Computed values

A sheet of Cu2MnBr6 (+0.75% biaxial strain in its plane) was studied in PBE, where its E_vac − E_VBM equals 6.1 eV. Within PBE, a 2D sheet of In4Te2SeS (remark: doubtful) is found to have an E_vac − E_VBM of 5.3 eV. A 2D sheet of BiSbI6 was studied in HSE06, where its E_vac − E_VBM equals 6.7 eV. Within LDA, a 2D sheet of Sb2S3 is found to have an E_vac − E_VBM of 5.8 eV. Within PBE, a sheet of LaLuGeI2 (remark: doubtful) is found to have an E_vac − E_VBM of 4.6 eV. Within HSE06, a sheet of YInTe2Cl2 (+2.4% biaxial strain in its plane) (remark: doubtful) is found to have an E_vac − E_VBM of 6.4 eV. Within PBEsol, a 2D sheet of ordered In0.5Ga0.5Se (remark: doubtful) is found to have an E_vac − E_VBM of 5.9 eV. A 2D sheet of MoV2O8 (uniaxial strain of +1% parallel to the shortest primitive vector, no Poisson relaxation) was studied in PBE (remark: doubtful), where its E_vac − E_VBM equals 8.4 eV. Within revTPSS, a 2D sheet of GeSb2Te4 (remark: doubtful) is found to have an E_vac − E_VBM of 5.0 eV. Within PBEsol, a 2D sheet of PtSe2 (+1% in-plane uniaxial strain perpendicular to the shortest lattice vector, other dimensions fixed) is found to have an E_vac − E_VBM of 5.7 eV. Within PBEsol, a 2D sheet of MoNb2S6 is found to have an E_vac − E_VBM of 6.0 eV. Within WC, a sheet of BiSbSe3 (+2.4% biaxial strain in its plane) is found to have an E_vac − E_VBM of 5.6 eV.